1. RbAu3Se2 (No. 164): r2SCAN+rVV10 heat of formation -0.4 eV atom⁻¹
2. La2O2Se (No. 164), (01-11) face: r²SCAN (remark: on (01−11), next to La and O) energy barrier for dissociating gaseous H2 on the surface (r²SCAN) 0.74 eV, ΔE‡_diss(H2*, r²SCAN) 0.82 eV, r2SCAN transition-state energy for H2 dissociation 0.74 eV, r2SCAN energy of H2 fragments coadsorbed on neighboring sites 0.63 eV